Calculated properties

Au_{i} in Ga3AlP4 in No. 215 (an ordered alloy) was studied in r2SCAN meta-GGA, where its distance from the Au atom to its nearest neighbour, P (charge +1) equals 2.39 Å and its distance from the Au atom to its nearest neighbour, P (charge -1) equals 2.28 Å.
Au_{Ga} in GaAl3P4 in No. 215 (an ordered alloy) was studied in DD-RSH-CAM, where its distance from the Au atom to its nearest neighbour, P (charge 0) equals 2.41 Å, its displacement of the Au atom from the lattice site (charge 0) equals 0.14 Å, its distance from the Au atom to its nearest neighbour, P (charge -1) equals 2.44 Å, its displacement of the Au atom from the lattice site (charge -1) equals 0.02 Å, its distance from the Au atom to its nearest neighbour, P (charge -2) equals 2.44 Å and its displacement of the Au atom from the lattice site (charge -2) equals 0.01 Å.